Calculated properties

amorphous InGaZnO4, In atom (bonded to 5 O; to 6 O without the defect; 2.83 Å from the defect) at interstitial H (charge +1; as a hydroxyl; nearest metals Ga at 2.3 Å, Zn at 2.4 Å, Zn at 2.6 Å, In at 2.8 Å and In at 2.8 Å) by HSE06 on r2SCAN geometries (remark: such values missed their lab check, which had only other elements; a learned potential made the glass; includes a lasting rearrangement of the glass) -> quadrupole coupling constant C_Q of ¹¹⁵In 257 MHz